Computed values

crystal & system & functional & remark & isotropic 121Sb hyperfine parameter at the most spin-polarized atom in charge state +1 [MHz] \\
\hline
Sb substituting for the Si atom at a dangling-bond site (three C back bonds) near the interface between SiO2 and the polar faces of 4H-SiC & depth 0.8 Å in the 4H-SiC, SiO2 on Si-face (0001), interface 1 & HSE06 & one site in one model; this method missed its lab check & 3452.5 \\